First-principles data

* N dangling bond (backed by two Ga and one Al) with S in place of the N near the interface of Al2O3 on Al0.25Ga0.75N(0001), Al$_2$O$_3$/Al$_{0.25}$Ga$_{0.75}$N interface 2, nitrogen-polar (000$\bar{1}$) orientation of the Al$_{0.25}$Ga$_{0.75}$N, 1.3 Å into the Al$_{0.25}$Ga$_{0.75}$N: HSE06 (remark: one site in one model; not checked against measurements) passivation reaction energy (negative if exothermic) exchanging atoms with orthorhombic S8 and N2 molecules (Fermi level at mid-gap of Al0.25Ga0.75N) -1.58 eV
* an N dangling bond (backed by three Ga) with S in place of the N near the interface of Al2SiO5 on GaN(0001), 1.2 Å into the GaN from interface 2, the N face, (000-1), of GaN against Al2SiO5: HISS (remark: one site in one model; not checked against measurements) passivation reaction energy (negative if exothermic) exchanging atoms with orthorhombic S8 and N2 molecules (Fermi level at mid-gap of GaN) -1.88 eV